With PET-OMAD-S (machine-learned potential), we obtain for LaCaAsTe (R3m, no. 160) a lowest zone-centre optic mode frequency (negative when imaginary) of 89.36 cm-1.